crystal, space group, method, volume per atom [Å³ per atom]
Sc2Cu6Ge, C2/m, DFT-r2SCAN, 14